| formula | case | theory | remark | log10 of the desorption rate constant in s⁻¹ (200 °C) | log10 of the desorption rate constant in s⁻¹ (300 °C) | log10 of the desorption rate constant in s⁻¹ (400 °C) |
|---|---|---|---|---|---|---|
| cyclic adsorbate cyclo[CH2CH2CH2CH2CH2CH2] on an Ir(111) slab | - | detailed balance with unit sticking on rev-vdW-DF2 | this method missed its lab check on binding energies | 7.8 | 9.1 | 10.1 |
| CO_ads on nickel (111) | - | detailed balance with unit sticking on optB88-vdW//rev-vdW-DF2 | the same calculation in rev-vdW-DF2 missed its lab check on binding energies | -3.9 | -0.4 | 2.0 |
| adsorbed H2O on Ni–Si-terminated NiSi(010) (lattice constants ordered b < a < c) | - | detailed balance with unit sticking on r2SCAN+rVV10//rev-vdW-DF2 | the same calculation in rev-vdW-DF2 missed its lab check on binding energies | 8.1 | 9.4 | 10.3 |
| CH3OH on δ-Ni2Si(100), Ni-terminated, in the b < a < c axis setting | - | detailed balance with unit sticking on optB88-vdW//rev-vdW-DF2 | the same calculation in rev-vdW-DF2 missed its lab check on binding energies | 7.6 | 9.0 | 10.0 |
| BH2F_ads on rhodium (211) | - | detailed balance with unit sticking on r2SCAN+rVV10//rev-vdW-DF2 | the same calculation in rev-vdW-DF2 missed its lab check on binding energies; some starts fell apart, so it may be short-lived; the slab's lower magnetic state isn't used | -9.8 | -5.2 | -2.1 |
| chd ligand (1,3-cyclohexadiene) bound to the Mo(110) surface | chd: 1,3-cyclohexadiene | detailed balance with unit sticking on rev-vdW-DF2 | this method missed its lab check on binding energies | -10.8 | -5.8 | -2.3 |
| AlClI2 adsorbed on the Al/Ir termination of IrAl(110) | - | detailed balance with unit sticking on RPBE//rev-vdW-DF2 | the same calculation in rev-vdW-DF2 missed its lab check on binding energies | -2.9 | 0.6 | 3.0 |
| O2 adsorbed on the N/Ti termination of TiN(100) | - | detailed balance with unit sticking on r2SCAN+rVV10//rev-vdW-DF2 | the same calculation in rev-vdW-DF2 missed its lab check on binding energies | -16.6 | -10.8 | -6.7 |
| Hhfac adsorbed on Ru(0001) | Hhfac: hexafluoroacetylacetone (enol) | detailed balance with unit sticking on r2SCAN+rVV10//rev-vdW-DF2 | the same calculation in rev-vdW-DF2 missed its lab check on binding energies | -10.9 | -5.6 | -2.0 |
| SiCl2 adsorbed on the Co/Si termination of CoSi(100) | - | detailed balance with unit sticking on rev-vdW-DF2 | this method missed its lab check on binding energies | -7.8 | -3.5 | -0.5 |
| AlCl2I adsorbed on the Al/Sc termination of Al3Sc(111) | - | detailed balance with unit sticking on r2SCAN+rVV10//rev-vdW-DF2 | the same calculation in rev-vdW-DF2 missed its lab check on binding energies; some starts fell apart, so it may be short-lived | -6.4 | -2.4 | 0.3 |
| HF/t-WSi2(112) (Si-terminated) | - | detailed balance with unit sticking on RPBE//rev-vdW-DF2 | the same calculation in rev-vdW-DF2 missed its lab check on binding energies | 13.4 | 13.4 | 13.4 |
| HMe-amd adsorbed on Al-terminated RuAl(100) | HMe-amd: N,N'-dimethylacetamidine | detailed balance with unit sticking on r2SCAN+rVV10//rev-vdW-DF2 | the same calculation in rev-vdW-DF2 missed its lab check on binding energies | 0.1 | 3.5 | 5.9 |
| SiH2Cl2 adsorbed on Si-terminated NiSi2(111) | - | detailed balance with unit sticking on r2SCAN+rVV10//rev-vdW-DF2 | the same calculation in rev-vdW-DF2 missed its lab check on binding energies | 12.4 | 12.8 | 13.1 |
| adsorbed AlI on Al-terminated Al3Ti(110) | - | detailed balance with unit sticking on RPBE//rev-vdW-DF2 | the same calculation in rev-vdW-DF2 missed its lab check on binding energies | -2.9 | 0.4 | 2.7 |
| CH3 adsorbed on the Al/Ni termination of NiAl(110) | - | detailed balance with unit sticking on r2SCAN+rVV10//rev-vdW-DF2 | the same calculation in rev-vdW-DF2 missed its lab check on binding energies | -0.6 | 2.4 | 4.4 |
| Al(CH3CH(CH2)CH3)F2 adspecies on the Al-terminated (110) surface of Al3Ta | - | detailed balance with unit sticking on optB88-vdW//rev-vdW-DF2 | the same calculation in rev-vdW-DF2 missed its lab check on binding energies | -5.7 | -1.5 | 1.4 |
| PH3 adsorbed on the Al/Rh termination of RhAl(110) | - | detailed balance with unit sticking on RPBE//rev-vdW-DF2 | the same calculation in rev-vdW-DF2 missed its lab check on binding energies | 5.0 | 6.8 | 8.0 |
| Si2H6 adsorbed on Ru/Si-terminated CsCl-type RuSi(110) | - | detailed balance with unit sticking on RPBE//rev-vdW-DF2 | the same calculation in rev-vdW-DF2 missed its lab check on binding energies; an adsorbate has partly split | -0.7 | 2.5 | 4.7 |
| CH3Cl/t-MoSi2(112) (Si-terminated) | - | detailed balance with unit sticking on optB88-vdW//rev-vdW-DF2 | the same calculation in rev-vdW-DF2 missed its lab check on binding energies | 10.7 | 11.2 | 11.6 |
| SiCl3CH3(ads) on TiSi2(021) (C49 structure, Si termination, a < c < b) | - | detailed balance with unit sticking on rev-vdW-DF2 | this method missed its lab check on binding energies | 12.6 | 13.1 | 13.4 |
| AlHI2 adsorbed on Al-terminated θ-CuAl2(001) | - | detailed balance with unit sticking on RPBE//rev-vdW-DF2 | the same calculation in rev-vdW-DF2 missed its lab check on binding energies | 4.8 | 6.9 | 8.4 |
| O2 adsorbed on the Al-terminated (110) surface of γ-TiAl | - | detailed balance with unit sticking on r2SCAN+rVV10//rev-vdW-DF2 | the same calculation in rev-vdW-DF2 missed its lab check on binding energies; a stray imaginary mode, so a lower structure may lie near; some starts fell apart, so it may be short-lived; the slab's lower magnetic state isn't used | -2.2 | 0.8 | 3.0 |
| MoO2I2 adsorbed on Si-terminated Mo3Si(110) | - | detailed balance with unit sticking on r2SCAN+rVV10//rev-vdW-DF2 | the same calculation in rev-vdW-DF2 missed its lab check on binding energies | -24.9 | -17.3 | -12.0 |